DFT results

compound & space group & case & functional & remark & result \\
\hline
VB$_2$ (vanadium diboride) & - & (10-11) slab, about 8 Å thick, with Ta for the outermost V & HSE06 hybrid DFT & - & E$_{vac}$ − E$_F$ 4.3 eV \\
B2 cobalt monosilicide & - & copper on the silicon site, 1 in 16 & GGA-PBEsol & - & length of lattice vector a 2.752 Å; average of the 8 shortest interatomic distances from the doping site 2.488 Å; relative change in mean atomic volume 0.007 % \\
Ru6CoAg & P4/mmm & Au substituting for Ag, 1 in 4 & GGA-PBEsol & - & density of states N(E) averaged over approximately E$_F$ ± 0.4 eV 1.261 states/eV per atom \\
ordered Mg$_{0.5}$Cd$_{0.25}$Zn$_{0.25}$O & Pm, monoclinic & - & HSE06 hybrid DFT & - & calculated maximum gap around the Fermi energy 2.772 eV; calculated E$_{LUMO}$ − E$_{HOMO}$ 2.772 eV \\
HfSnPtSe$_6$ & - & neutral hafnium antisite on the tin site in a sheet, 36-atom cell & r2SCAN+D3(BJ)-ATM & - & E$_{vac}$ − E$_{VBM}$ 6.0 eV \\
CdSiPAs & Cc, monoclinic & (010) facet, 12.2 Å film & r2SCAN meta-GGA & - & E$_{surf}$ 0.7 J m⁻² \\
delafossite ScAgO$_2$ & R-3m, rhombohedral & (11-20) facet, 9.6 Å film & DFT-LDA & doubtful: it includes the strain energy of another functional's geometry & E$_{surf}$ 1.2 J m⁻² \\
RuIr$_2$Co & P4/mmm, tetragonal & (110) facet, 5.7 Å film & optPBE-vdW & doubtful & net magnetization 0.3 μB/atom \\
Sr4Cu4BiSb3 & Imm2 & - & HSE06 hybrid DFT & - & calculated bandgap 0.4 eV \\
Ti$_2$Ni$_4$CdGa & P4/mmm, tetragonal & aluminum on the gallium site, 1 in 4 & HSE06 hybrid DFT & - & density of states N(E) averaged over approximately E$_F$ ± 0.4 eV 0.558 states/eV per atom \\
ordered CdS$_{0.75}$Se$_{0.25}$ & C2/m, monoclinic & - & SevenNet-0 (machine-learned potential) & - & V/N 22 Å^3/atom \\
MoCo$_5$ & P-62m, hexagonal & (10-10) facet, 15.1 Å film & r2SCAN+rVV10 & doubtful & E$_{vac}$ − E$_F$ 4.6 eV \\
Sc8C3NS3 & R-3m & Hf substituting for Sc (6-fold site), 1 in 16 & MS1 & doubtful: it includes the strain energy of another functional's geometry & ΔE$_{sub}$ 0.1 eV \\
Cu$_3$PS$_4$ (copper thiophosphate) & P-43m, cubic & neutral sulfur interstitial, 32-atom cell, from the pure elements & GGA-PBEsol & - & energy of formation 1.9 eV \\
Sr2Pd4ZnSi3 & P-4m2 & Ga substituting for Si (5-fold site), 16.7% Ga & vdW-DF3-opt2 & - & density of states N(E) averaged over approximately E$_F$ ± 0.4 eV 0.509 states/eV per atom \\
MoSTe & - & W substituting for Mo (8-fold site) in a sheet, 1 in 12 & r2SCAN+rVV10 & - & ΔE$_{sub}$ 0.5 eV \\
Rh$_3$Cu & P-6m2, hexagonal & (11-20) facet, 4.0 Å film & r2SCAN meta-GGA & - & E$_{surf}$ 2.3 J m⁻² \\
TiSnTaSe$_6$ & P3m1, trigonal & iodine on the selenium site (site 6 of 6), 1 in 24 & HISS & - & density of states N(E) averaged over approximately E$_F$ ± 0.4 eV 0.172 states/eV per atom \\
Fe$_3$Co$_4$Pd$_3$ & P3m1, trigonal & copper on the palladium site (site 3 of 3), 11.1% Cu & GGA-PBEsol & doubtful: differences from other cells or methods may come from unequal k-meshes, smearings or other settings & net spin magnetization integrated over the cell 46.84 μ_B \\
Al$_5$NP$_3$As & Imm2, orthorhombic & (010) facet, 5.7 Å film & HSE06 hybrid DFT & - & calculated lowest direct band-gap energy E$_{dir}$ 0.738 eV \\
Mg$_4$Ag$_2$Cu & R-3m, rhombohedral & neutral vacancy on the silver sublattice, 28-atom cell, from the pure elements & HSE06 hybrid DFT & doubtful: it includes the strain energy of another functional's geometry & energy of formation 0.7 eV \\
SrMgGe$_3$ & Cmcm, orthorhombic & (110) facet, 8.5 Å film & MGGAC & - & density of states N(E) averaged over approximately E$_F$ ± 0.2 eV 0.277 states/eV per atom \\
epsilon-Fe$_5$Al$_8$ & - & ruthenium on the iron site (13-fold site), 1 in 10 & HSE06 hybrid DFT & - & density of states N(E) averaged over approximately E$_F$ ± 0.4 eV 0.273 states/eV per atom; spin polarization P close to the Fermi level -4.04 %; net spin magnetization integrated over the cell 19.25 μ_B; max. atomic spin moment m$_s$ 2.791 μ_B \\
MgAu$_5$Al & P4/mmm, tetragonal & silver on the gold site (12-fold site), 1 in 20 & mBEEF & doubtful: it includes the strain energy of another functional's geometry & ΔE$_{sub}$ 0.2 eV \\
Li$_2$TlAlSe$_4$ & I-4, tetragonal & neutral vacancy on the lithium sublattice (site 1 of 2), 32-atom cell & HISS & - & calculated maximum gap around the Fermi energy 2.038 eV; calculated E$_{LUMO}$ − E$_{HOMO}$ 0.000 eV; net spin magnetization integrated over the cell 1 μ_B; max. atomic spin moment m$_s$ 0.170 μ_B \\
TiS$_3$ (titanium trisulfide) & P2$_1$/m, monoclinic & iodine on the sulfur site (site 1 of 3), 8.33% I & r2SCAN+D3(BJ) & - & length of lattice vector a 5.015 Å; lattice parameter b 3.409 Å; unit-cell edge length c 9.110 Å; mean nearest-neighbor distance d$_{NN}$ of the dopant site 2.612 Å; relative change in mean atomic volume 5.038 % \\
NbRh & P4/mmm, tetragonal & (101) facet, 4.6 Å film & HSE06 hybrid DFT & doubtful: it includes the strain energy of another functional's geometry & E$_{surf}$ 2.3 J m⁻² \\
RuCoCu & P-3m1, trigonal & (10-10) facet, 6.7 Å film & HSE12 & doubtful: it includes the strain energy of another functional's geometry & E$_{surf}$ 2.2 J m⁻² \\
rhombohedral lanthanum aluminate & R-3c, rhombohedral & niobium on the lanthanum site, 1 in 8 & GGA-PBEsol & - & length of lattice vector a 5.343 Å; unit-cell edge length c 13.05 Å; relative change in mean atomic volume -0.326 % \\
ordered Ta$_{0.5}$Nb$_{0.5}$Sn$_2$ & I422, tetragonal & - & r2SCAN meta-GGA & - & D$_{calc}$ 9.261 g cm⁻³; avg. NN distance r$_{NN}$ 2.899 Å; average distance between Ta and its 10 nearest neighbours 2.923 Å; average distance between Nb and its 10 nearest neighbours 2.923 Å \\
PdPtSe2O6 & P-1 & - & r2SCAN+rVV10 & - & V/N 15 Å^3/atom \\
Ta$_4$Nb$_2$TiC$_7$ & Cm, monoclinic & neutral vacancy on the niobium sublattice (site 1 of 2), 42-atom cell, from the pure elements & HSE06 hybrid DFT & doubtful: it includes the strain energy of another functional's geometry & energy of formation 4.3 eV \\